{"formula": "surface step MoO(OH)I2* + H* → MoOI2* + H2O* on the (111) face of molybdenum", "xc": "harmonic transition-state theory on r²SCAN+rVV10//rev-vdW-DF2", "remark": "the same calculation in rev-vdW-DF2 missed its lab check on barriers; the barrier may be far too high, as the path may not begin at the reactant's lowest pose; probably too high; only an estimate, as no saddle converged", "log10 of the forward rate constant in s⁻¹ at 200 °C, per site at unit coverages": -14.0, "log10 of the forward rate constant in s⁻¹ at 300 °C, per site at unit coverages": -9.1, "log10 of the forward rate constant in s⁻¹ at 400 °C, per site at unit coverages": -5.6}
{"formula": "Ti(CH3)Cl3_ads → Ti(CH2)Cl3_ads + H_ads on silicon-terminated TiSi2(111) with the C54 structure", "xc": "harmonic transition-state theory on r²SCAN+rVV10//rev-vdW-DF2", "remark": "the same calculation in rev-vdW-DF2 missed its lab check on barriers", "200 °C forward rate constant, log10(k/s⁻¹)": 4.0, "300 °C forward rate constant, log10(k/s⁻¹)": 5.5, "400 °C forward rate constant, log10(k/s⁻¹)": 6.6, "lg(k_rev/s⁻¹) at 300 °C, site-normalised, unit coverages": 5.4, "log10 of the reaction probability per incident gas molecule at 300 °C": -3.6}
{"formula": "the reaction cyclo[CCCH2CH2CCCHCH]* → CCH2CH2CCCHCHC* on Ru(0001)", "xc": "harmonic transition-state theory on optB88-vdW//rev-vdW-DF2", "remark": "the same calculation in rev-vdW-DF2 missed its lab check on barriers", "200 °C forward rate constant, log10(k/s⁻¹)": 7.1, "300 °C forward rate constant, log10(k/s⁻¹)": 8.1, "400 °C forward rate constant, log10(k/s⁻¹)": 8.9, "log10 of the reverse rate constant in s⁻¹ at 300 °C": 0.8}
{"formula": "reaction Ir(acac)* + H* → Ir* + Hacac* on Ir(111)", "case": "Hacac: acetylacetone (enol), acac: acetylacetonate", "xc": "harmonic transition-state theory on RPBE//rev-vdW-DF2", "remark": "only an estimate, as no saddle converged", "log10 of the forward rate constant in s⁻¹ at 200 °C, per site at unit coverages": -1.7, "log10 of the forward rate constant in s⁻¹ at 300 °C, per site at unit coverages": 1.0, "log10 of the forward rate constant in s⁻¹ at 400 °C, per site at unit coverages": 3.0, "lg(k_rev/s⁻¹) at 300 °C, site-normalised, unit coverages": 10.0}
{"formula": "loss of one H atom from adsorbed C2H5 to the Al/Co-terminated CoAl(110) surface, leaving CH3CH* and H*", "xc": "harmonic transition-state theory on RPBE//rev-vdW-DF2", "200 °C forward rate constant, log10(k/s⁻¹)": 10.7, "300 °C forward rate constant, log10(k/s⁻¹)": 11.1, "400 °C forward rate constant, log10(k/s⁻¹)": 11.4, "lg(k_rev/s⁻¹) at 300 °C, site-normalised, unit coverages": 5.9}
{"formula": "the reaction Rh(cod)(Cp)* + O* → Rh(cyclo[CCHCHCHCH])(cod)* + OH* on Rh(111)", "case": "cod: 1,5-cyclooctadiene", "xc": "harmonic transition-state theory on rev-vdW-DF2", "remark": "this method missed its lab check on barriers", "log10 of the forward rate constant in s⁻¹ at 200 °C, per site at unit coverages": 2.0, "log10 of the forward rate constant in s⁻¹ at 300 °C, per site at unit coverages": 4.0, "log10 of the forward rate constant in s⁻¹ at 400 °C, per site at unit coverages": 5.4, "lg(k_rev/s⁻¹) at 300 °C, site-normalised, unit coverages": -10.6}
{"formula": "the reaction Ta((CH3)3CNH2)N* → TaN* + (CH3)3CNH2* on N-terminated ε-TaN(10-11)", "xc": "harmonic transition-state theory on rev-vdW-DF2", "remark": "this method missed its lab check on barriers", "200 °C forward rate constant, log10(k/s⁻¹)": -4.3, "300 °C forward rate constant, log10(k/s⁻¹)": -1.2, "400 °C forward rate constant, log10(k/s⁻¹)": 0.9, "lg(k_rev/s⁻¹) at 300 °C, site-normalised, unit coverages": -2.5}
{"formula": "reaction Nb(Cp)* → Nb* + (Cp)* on Si-terminated NbSi2(10-12)", "xc": "harmonic transition-state theory on RPBE//rev-vdW-DF2", "remark": "a much lower path may exist; DFT didn't follow the whole path", "200 °C forward rate constant, log10(k/s⁻¹)": -21.2, "300 °C forward rate constant, log10(k/s⁻¹)": -15.2, "400 °C forward rate constant, log10(k/s⁻¹)": -11.1}
{"formula": "surface reaction SiI2N(C(CH3)(NCH3))(CH3)(ads) → Me-amd(ads) + SiI2(ads) on IrSi(011) (Si termination, b < a < c)", "case": "Me-amd: N,N'-dimethylacetamidinate", "xc": "harmonic transition-state theory on RPBE//rev-vdW-DF2", "200 °C forward rate constant, log10(k/s⁻¹)": 4.1, "300 °C forward rate constant, log10(k/s⁻¹)": 5.5, "400 °C forward rate constant, log10(k/s⁻¹)": 6.4, "lg(k_rev/s⁻¹) at 300 °C, site-normalised, unit coverages": -0.7}
{"formula": "F atom transfer from adsorbed SiF2I to the Si-terminated (112) surface of tetragonal MoSi2, leaving SiFI*", "xc": "harmonic transition-state theory on RPBE//rev-vdW-DF2", "remark": "only an estimate, as no saddle converged", "200 °C forward rate constant, log10(k/s⁻¹)": 6.6, "300 °C forward rate constant, log10(k/s⁻¹)": 7.6, "400 °C forward rate constant, log10(k/s⁻¹)": 8.3, "lg(k_rev/s⁻¹) at 300 °C, site-normalised, unit coverages": 7.4}
{"formula": "splitting of CH3N(CH)CHCHNCH3* into CH3NCHCH* + CH3NCH* on the mixed cobalt/silicon-terminated CoSi(100) surface", "xc": "harmonic transition-state theory on rev-vdW-DF2", "remark": "this method missed its lab check on barriers", "200 °C forward rate constant, log10(k/s⁻¹)": 1.6, "300 °C forward rate constant, log10(k/s⁻¹)": 3.6, "400 °C forward rate constant, log10(k/s⁻¹)": 5.0, "lg(k_rev/s⁻¹) at 300 °C, site-normalised, unit coverages": 0.2}
{"formula": "elementary step SiF2I2* + * → SiF2I* + I* on CoSi2(111) with Si termination", "xc": "harmonic transition-state theory on optB88-vdW//rev-vdW-DF2", "remark": "the same calculation in rev-vdW-DF2 missed its lab check on barriers", "200 °C forward rate constant, log10(k/s⁻¹)": 7.3, "300 °C forward rate constant, log10(k/s⁻¹)": 8.3, "400 °C forward rate constant, log10(k/s⁻¹)": 8.9, "lg(k_rev/s⁻¹) at 300 °C, site-normalised, unit coverages": -2.5, "log10 of the reaction probability per incident gas molecule at 300 °C": -4.0}